Calculated properties

OH-covered amorphous SiO<sub>2</sub> (4.1 nm⁻²), etch step (*O)SiF3 + HF(g) → *OH + SiF4(g) (HF breaking the last Si-O back bond; once the site has reacted with 2 HF), reactant-state bonds at one Si centre: r(Si–F) = 1.57/1.57/1.57 Å, r(Si–O) = 1.59 Å, cell area = 1.45 nm²; r2SCAN+rVV10 (remark: this method missed its lab check on barriers; one patch of a glass that a learned potential made; one site of one small amorphous model; the surface is metastable, as it has a lower form); energy barrier from the adsorbed state: 1.38 eV; TS energy relative to separated reactants: 0.56 eV; reverse barrier from the adsorbed products: 0.94 eV
a-InGaZnO<sub>4</sub> at a low density of 4.75 g/cm³, O atom (bonded to 1 In, 1 Ga and 2 Zn; 3.06 Å from the defect) at an O vacancy (charge +2; the missing O was bonded to 1 In and 2 Ga; nearest metals In at 2.0 Å, Ga at 2.7 Å, Ga at 3.0 Å, Ga at 3.2 Å and Ga at 3.7 Å); r2SCAN (remark: not checked against measurements; a learned potential made the glass; includes a lasting rearrangement of the glass; without the cell's charged background, about 0.2 eV higher per unit of positive charge; with the core hole its sign may differ); initial-state O 1s binding energy relative to the average for oxygen in the defect-free film: 0.37 eV; initial-state O 1s core-level shift (CLS) from the same atom's binding energy in the pristine structure: -0.16 eV
amorphous Si<sub>3</sub>N<sub>4</sub>, surface groups: 4.3 NH<sub>2</sub>/nm² + 4.3 NH/nm², reaction N-H* + Ru(EtCp)2 → N-Ru(EtCp)* + EtCpH (Ru(EtCp)2 = bis(ethylcyclopentadienyl)ruthenium), 1.16 nm² of surface per supercell; rev-vdW-DF2//r2SCAN+rVV10 (remark: r2SCAN+rVV10 missed its lab check on barriers; a higher saddle may lie on the way; a lower path may exist; its edge-sharing tetrahedra may be unusually reactive; one patch of a glass that a learned potential made; the slab has a lower form); TS energy relative to separated reactants: 1.62 eV
H-Ge(100) surface (2×1, 1 H on each dimer atom), etch step (*Ge)2GeF2 + H2O(g) → (*Ge)GeF2(OH) + *GeH (H2O breaking the Ge-Ge back bond; once the site has reacted with 1 HF), simulation box with 1.28 nm² in-plane area; transition-state theory on HSE06-D3(BJ)//r2SCAN+rVV10 with a ωB97M-V cluster correction (remark: r2SCAN+rVV10 missed its lab check on barriers); base-10 logarithm of the reaction rate in s⁻¹ per unoccupied site, starting from the gaseous reactant at 1 Torr and 25 °C: -20.2; base-10 logarithm of the reaction rate in s⁻¹ per unoccupied site, starting from the gaseous reactant at 1 Torr and 250 °C: -10.4; base-10 logarithm of the reaction rate in s⁻¹ per unoccupied site, starting from the gaseous reactant at 1 Torr and 600 °C: -5.1; log10 of the forward rate constant (s⁻¹) at 25 °C, starting from the adsorbed reactant: -16.1; log10 of the forward rate constant (s⁻¹) at 250 °C, starting from the adsorbed reactant: -4.3; log10 of the forward rate constant (s⁻¹) at 600 °C, starting from the adsorbed reactant: 2.0
isolated neutral Tc–Hf atom pair, lowest-lying state found, measured from the free-atom dissociation limit; scalar-relativistic LDA (remark: not checked against measurements; lacks spin-orbit coupling, which matters here); pair interaction energy at an interatomic distance of 1.1 Å: 118.6 eV; pair interaction energy at an interatomic distance of 1.2 Å: 68.38 eV; pair interaction energy at an interatomic distance of 1.3 Å: 37.70 eV; pair interaction energy at an interatomic distance of 1.4 Å: 18.87 eV; pair interaction energy at an interatomic distance of 1.5 Å: 7.450 eV; pair interaction energy at an interatomic distance of 1.6 Å: 0.745 eV
amorphous oxide of In and Ga in the atomic ratio 1:1, O atom (bonded to 3 In; 2.98 Å from the defect) at interstitial H (charge -1; as a hydroxyl; nearest metals Ga at 2.5 Å, In at 2.6 Å, In at 2.8 Å, In at 2.9 Å and In at 3.0 Å); LAK on r2SCAN geometries (remark: such values missed their lab check; a learned potential made the glass; metals trap two of the electrons, and in HSE06 such forms are almost never as stable as charge +1; includes a lasting rearrangement of the glass); NQCC C_Q for ¹⁷O: 3.19 MHz
Ta<sub>2</sub>AlC (P6<sub>3</sub>/mmc), diffusion of interstitial H; r2SCAN (remark: not checked against measurements); E<sub>m</sub> (3D diffusion, without ZPE): 2.59 eV; zero-point-corrected energy barrier to three-dimensional migration: 2.70 eV
gaseous Ti(OH)⁻, triplet, anion of: hydroxotitanium; B2GP-PLYP-D3(BJ)//ωB97X-D3(BJ) (remark: the singlet is spin-contaminated, so the true gap is probably about twice this); ΔE<sub>elec</sub>(singlet − triplet): 0.45 eV
amorphous In-Ga-Zn oxide (In:Ga:Zn = 2:1:1), O atom (bonded to 4 In; 3.17 Å from the defect) at interstitial H (charge +1; as a hydroxyl; nearest metals Zn at 2.4 Å, Ga at 2.5 Å, In at 2.6 Å, In at 2.7 Å and In at 2.7 Å); HSE06 on r2SCAN geometries (remark: such values missed their lab check; a learned potential made the glass); NQCC C_Q for ¹⁷O: -1.58 MHz
theta-Al<sub>2</sub>O<sub>3</sub>, N at the O position (N<sub>O</sub>), charge 0, spin 1/2, on the O site with 3 Al at a mean 1.79 Å, about Cs symmetry, nucleus: N with 3 Al at 1.82 to 1.91 Å, part of the defect and with the most spin; r2SCAN on HSE06 geometries (remark: in a test radical the isotropic part was over 25% off the all-electron value); ¹⁴N Fermi contact hyperfine constant: 48.4 MHz; ¹⁴N anisotropic hyperfine constant b (A∥ = a + 2b): 39.8 MHz
P substituting for Ni at the Σ5 (210)[001] symmetric tilt grain boundary in CsCl-type NiAl, 5.45 solute atoms per nm²; r2SCAN (remark: the solute changed the boundary's structure); minimum P–Ni separation: 2.18 angstrom; minimum P–Al separation: 2.31 angstrom; Bader charge q<sub>B</sub> of the P impurity: -1.51 e; GB expansion along the plane normal, referenced to the clean GB: 0.35 angstrom
C (Fd-3m), Al on C's site next to a vacancy of C, in its lowest form at each charge; DD-r2SCAN; defect relaxation volume in charge state -1 at E<sub>F</sub> = E<sub>VBM</sub>: 4.9 Å³; relaxation volume for q = -1, E<sub>F</sub> at the CBM: 4.0 Å³; rate of change of the formation energy with equibiaxial tensile strain in (001), charge -1, Fermi level at the top of the valence band: -254 meV/%; dE_f/dε for uniaxial stress ∥ [110] (ε > 0 in tension, q = -1, E<sub>F</sub> = E<sub>VBM</sub>, min. over orientations): -248 meV/%; formation energy change per unit tensile strain under [110] uniaxial stress, highest value over orientations, q = -1, E<sub>F</sub> at the valence band maximum: -3 meV/%
short-circuited TiB<sub>2</sub>(0001)/Hf<sub>0.5</sub>Zr<sub>0.5</sub>O<sub>2</sub>(001)/TiB<sub>2</sub>(0001) capacitor with a polar Pca2_1 film and Ti-terminated electrodes, film thickness 8 cation planes, chemically ordered alloy, AlB<sub>2</sub>-structured TiB<sub>2</sub> strained in-plane to match the film, atomically sharp interfaces, single-domain state, P measured from cubic fluorite; PBEsol on r2SCAN+rVV10 geometries (remark: the same calculation in HSE06 missed its lab check; a band edge is near the Fermi level in r2SCAN+rVV10, so carriers may spill into the film); Φ<sub>n</sub> (P pointing away from the interface): 0.67 eV; electron SBH at the interface on the head side of the polarization vector: 0.21 eV; depth of the valence-band maximum below the electrode Fermi level (P away from the interface): 3.35 eV; depth of the valence-band maximum below the electrode Fermi level (P toward the interface): 3.81 eV
hexagonal La<sub>2</sub>O<sub>3</sub>, Zn at the La position (Zn<sub>La</sub>), N↑ − N↓ equivalent to 2 μB at q = +1 and 1 μB at q = 0; HISS (remark: the same atoms are lower as another defect; the host also self-traps holes; such barriers missed their lab check, and real ones can be far lower); Marcus barrier height for hole trapping at the defect with charge 0: 0.00 eV
polar orthorhombic Hf<sub>0.5</sub>Zr<sub>0.5</sub>O<sub>2</sub> (space group 29) with cation-site Ca at 6.25% and compensating O vacancies on 3.12% of the O sublattice, (111) film with ε<sub>xx</sub> = ε<sub>yy</sub> = +2% in the film plane, one quasirandom Hf<sub>15</sub>Zr<sub>15</sub>Ca<sub>2</sub>O<sub>62</sub> supercell, monodomain, index 1 for the long axis, index 3 for the polarization direction relative to fluorite; r2SCAN+rVV10 (remark: not checked against measurements); clamped-film piezoelectric coefficient d<sub>33</sub>,f along the film normal: 3.43 pm/V
BCl<sub>3</sub> on bare CoSi<sub>2</sub>(111) terminated by a Si-Co-Si trilayer, coverage 0.91 per nm², reacted: split into BCl2 (on Co and Si) and Cl (on Co and Si), 1 B-Cl bond opened; vdW-DF2 (remark: not checked against measurements; other products may be lower); adsorption energy with surface reaction, referenced to the gas-phase molecule (exothermic negative): -0.22 eV